| Compound | Space group | Case | Functional | Result |
|---|---|---|---|---|
| VPt7 | I4/mmm | (100) surface, 7.8 Å film | DFT (LDA) | mean density of states in a window of roughly ±0.2 eV centred on E_F 1.130 states/eV per atom; near-E_F spin polarization 15.04 %; largest single-site spin moment (m_max) 0.977 μB |
| LaRuIrGa2 | I-4m2 | (100) surface, 8.7 Å film | vdW-DF-cx | mean density of states in a window of roughly ±0.2 eV centred on E_F 0.744 states/eV per atom |